HSEsol predicts that Y4Au3Li (P4/mmm) (+2.4% biaxial strain in the (001) plane) has a computed band gap of 0.00 eV. SG4 gives LuPt (Cmcm) a computed band gap of 0.00 eV. HSE06+D3 gives HgB2C8N8 (P-3m1) (+3% biaxial strain in the (0001) plane) a computed band gap of 6.57 eV. evGW@r²SCAN gives cubic BaF2 (Fm-3m) (+1.6% biaxial strain in the (110) plane, other dimensions held) a computed band gap of 10.87 eV. In experiments on unstrained BaF2 (Fm-3m), the band gap is 10.5 eV. vdW-DF predicts that HgP$_{2}$ (No. 194) (at 8 GPa) (remark: doubtful: it relaxed to a cell whose proportions differ from the given one's by over 8%) has a computed band gap of 0.00 eV. DFT-HSE06 gives TiCoCuSn (No. 216) a computed band gap of 0.32 eV. DFT (LDA) predicts that HgSn$_{3}$S$_{2}$Te$_{2}$ (No. 8) has a computed band gap of 0.00 eV. DFT-HSE06 gives Cs$_{2}$Ga$_{2}$BrCl$_{5}$ (No. 1) a computed band gap of 4.78 eV. TM gives RhPt (No. 221) a computed band gap of 0.00 eV. DFT-PBEsol gives Ir$_{5}$LiAl$_{4}$ (No. 123) a computed band gap of 0.00 eV. HSE06+D3 predicts that Pb$_{2}$CdI$_{6}$ (No. 162) has a computed band gap of 3.17 eV. DFT-r2SCAN predicts that L21 Ni$_{2}$CuSb has a computed band gap of 0.00 eV.